Simulation summary

compound	method	remark	Schottky barrier to the conduction band [eV]	Schottky barrier to the valence band [eV]
hexagonal lithium arsenide (10-10) covered by δ-Ni2Si(100), coincidence cell 3	r2SCAN+rVV10 with HSE06 band edges	this method failed a lab check: a barrier's change between two metals on one substrate	0.0969	0.985
indium(001)/single-layer antimonene contact	r2SCAN+rVV10 with HSE06 band edges	this method failed a lab check: a barrier's change between two contacts, against spectra	0.708	0.761
cubic sodium fluoride (100) covered by hexagonal lanthanum(0001)	r2SCAN+rVV10 with HSE06 band edges	this method failed a lab check: a barrier's change between two metals on one substrate	1.83	7.00
hexagonal gallium nitride (10-10) covered by tetragonal dizirconium silicide (101)	r2SCAN+rVV10 with HSE06 band edges	this method failed a lab check: a barrier's change between two metals on one substrate	0.950	2.25
orthorhombic strontium stannate (001) covered by hexagonal hafnium(10-11)	r2SCAN+rVV10 with HSE06 band edges	this method failed a lab check: a barrier's change between two metals on one substrate	-0.444	4.02
rhombohedral RbSmSe2(10-14) covered by cubic niobium carbide (100)	r2SCAN+rVV10 with HSE06 band edges	this method failed a lab check: a barrier's change between two metals on one substrate; 4f levels left out	0.786	1.73
tin/AlGaAs2(001) metal-semiconductor junction	r2SCAN with HSE06 band edges	this method failed a lab check: a barrier's change between two contacts on one III–V crystal; this method failed a lab check: a barrier's change between two nitrides or other such compounds on Si or Ge	0.831	0.908
Fm-3m YH2(110) on F-43m ZnS(110)	r2SCAN+rVV10 with HSE06 band edges	this method failed a lab check: a barrier's change between two metals on one substrate	1.01	2.39